DFT results

Ge on Ga's site with added H near the interface of SiO2 on the polar faces of GaN, 3.2 Å into the GaN from interface 1, the Ga face, (0001), of GaN against SiO2 | TASK (remark: one site in one model; the same calculation in HSE06 missed its lab check) | transition level above valence band of GaN (+2/+1): 1.82 eV | transition level above valence band of GaN (+1/0): 3.00 eV